DFT results

Pb3SnSe2Te2 (P4/mmm) by r2SCAN meta-GGA -> unit cell dimension a 4.471 Å, c-axis length 12.69 Å, crystallographic density Dx 7.553 g/cc, average nearest-neighbor distance 3.144 Å
tetragonal Au5AgP (P4/mmm) by PET-OMat-S (machine-learned potential) -> Hill-averaged shear modulus GH 15.82 GPa, polycrystalline Young's modulus (Hill) 45.31 GPa, C11 128.7 GPa, C12 101.3 GPa, C13 101.2 GPa, C33 136.5 GPa